Task: estimate the r2SCAN result for RuNdBa2O6 (Fm-3m).
Answer: distance to the next valence band of its spin 0.25 eV

Q: What does r2SCAN+rVV10 give for Ba2GaSb2 (Ibam)?
A: The elastic constant (C44) is 8.7 GPa, the elastic constant (C55) is 11.1 GPa and the elastic constant (C66) is 11.3 GPa.

Q: What does r2SCAN give for SnAu4Ag (C2/m)?
A: The permittivity at 633 nm (ε1) is -19 and the permittivity at 633 nm (ε2) is 15.

Q: What does r2SCAN+rVV10 give for ZrHg3O2F6 (P-3m1)?
A: The volume is 17.8 Å³/atom.

Q: What does r2SCAN+rVV10 give for BaTeSe2 (C222)?
A: The field gradient Vzz (Ba) is 4.78 ×10²¹ V/m², the field gradient's asymmetry (Ba) is 0.18, the quadrupole coupling size (Ba) is 27.3 MHz, the highest NQR line (Ba) is 13.7 MHz, the field gradient Vzz (Te) is -82.4 ×10²¹ V/m² and the field gradient's asymmetry (Te) is 0.07.

Q: What does r2SCAN give for Rh4MgY5 (P4/mmm)?
A: The states at the Fermi level is 0.55 per eV per atom.

Task: estimate the r2SCAN result for In7Cu5Mg (Imm2).
Answer: colour CIELAB (L*) 91, colour CIELAB (a*) 0.00, colour CIELAB (b*) 1 and colour CIELAB (C*) 1

Q: What does r2SCAN give for IrMg4Ca (Pmma)?
A: The mean Bader charge (Ca) is 1.29 e, the mean Bader charge (Mg) is 0.88 e and the mean Bader charge (Ir) is -4.82 e.